At the r²SCAN+U level, RuV2O5 (No. 15) shows a volume per atom of 10.4 Å³ per atom.
According to r²SCAN+rVV10, BiCuVO6 (No. 162) has a volume per atom of 11.8 Å³ per atom.